Computed values

Crystal; Symmetry; Case; Functional; Remark; Result
Sr2In6Si (strontium indium silicide); P-3m1, no. 164; -; DFT-r2SCAN; -; volume 27.1 Å^3/atom
CuHg2GaS4 (copper mercury gallium sulfide); Aem2, no. 39; -; DFT (LDA); doubtful: it includes the strain energy of another functional's geometry; energy relative to the I-4 ordering 9.133 meV/atom
Zr4Ag3Pd5Sn4 intermetallic; P-43m, no. 215; -; MS2; doubtful: it includes the strain energy of another functional's geometry; formation energy per atom -0.59 eV per atom
Ta2VO6 (tantalum vanadium oxide); P4_2/mnm, no. 136; +2% biaxial strain in the (100) plane; DFT-HSE06; not the ground state; calculated bandgap energy 1.33 eV
IrPd5Si3; I-4m2; -; r2SCAN+rVV10; -; formation energy per atom -0.65 eV per atom
AgHg2GaTe4 (silver mercury gallium telluride); I-4, no. 82; -; MACE-MPA-0 (machine-learned potential); -; "elastic tensor component C44 19.17 GPa; ν_VRH 0.331; vL (polycrystal) 2.818 km/s; speed of sound (shear waves, polycrystal) 1.415 km/s; θD from elastic constants 145.1 K"
KLaCl4 (potassium lanthanum chloride); P4/mmm, no. 123; -; DFT-PBEsol; -; formation energy per atom -2.33 eV per atom
Ga6PAs5; C2, no. 5; -; GW (G0W0 from PBEsol); -; calculated bandgap energy 1.42 eV
Cs2TlCl5 (cesium thallium chloride); I4mm, no. 107; -; DFT (LDA); -; frequency of the lowest Γ-point optical mode (negative values denote imaginary frequencies) 32.44 cm-1
La4IrO7; C2/m; -; DFT-r2SCAN; -; D(E) averaged from about 0.4 eV below to about 0.4 eV above EF 0.212 states/eV per atom
Fe2In3 intermetallic; P-3m1, no. 164; +1% biaxial strain in the (0001) plane; PET-OMat-S (machine-learned potential); -; volume 19.8 Å^3/atom
In4PbGe3Te4; Pm, no. 6; +1.5% biaxial strain in the (001) plane; BEEF-vdW; -; calculated bandgap energy 0.00 eV